Simulation summary

1. diamond cubic Si (space group Fd-3m), In on Si's site next to N on Si's site, charge 0, C3v symmetry: r2SCAN mean N–Si distance over 3 neighbors of the defect N atom in a 64-site cell with one k-point 1.923 Å, total spin moment m_spin 0 μB
2. 4H-SiC (space group P6₃mc, #186), pair made of a Mg-on-Si substitution and a N-on-C substitution (Mg_Si–N_C), 4H polytype, charge -1, Cs symmetry: PBEsol at r²SCAN's lattice average N–Si bond length over 3 bonds to the defect N 1.821 Å